Computed values

We ran r2SCAN with semicore states on InGaZnO4 (amorphous, quench rate = 270 K/ps) (no defects) (remark: such values missed their lab check; a learned potential made the glass) and found that its mean size of the quadrupole coupling C_Q of ⁶⁷Zn (highest of 8 quenched samples) is 27.4 MHz, its scatter (1σ) of the mean size of the quadrupole coupling C_Q of ⁶⁷Zn (over 8 quenched samples) is 2.5 MHz, its mean size of the quadrupole coupling C_Q of ⁷¹Ga (mean over 8 quenched samples) is 18.2 MHz, its mean size of the quadrupole coupling C_Q of ⁷¹Ga (lowest of 8 quenched samples) is 16.6 MHz, its mean size of the quadrupole coupling C_Q of ⁷¹Ga (highest of 8 quenched samples) is 20.8 MHz and its scatter (1σ) of the mean size of the quadrupole coupling C_Q of ⁷¹Ga (over 8 quenched samples) is 1.2 MHz.
When the 36 Zn atoms in amorphous indium gallium zinc oxide with an atomic ratio of In:Ga:Zn = 1:1:2 (defect-free, melt-quenched sample 3) is calculated with r2SCAN with semicore states (remark: such values missed their lab check; a learned potential made the glass), the absolute zinc-67 quadrupolar coupling C_Q averaged over all zinc atoms is 20.7 MHz, the average magnitude of C_Q(⁶⁷Zn) for the 28 Zn atoms bonded to 4 O is 21.2 MHz and the average magnitude of C_Q(⁶⁷Zn) for the 7 Zn atoms bonded to 5 O is 20.8 MHz.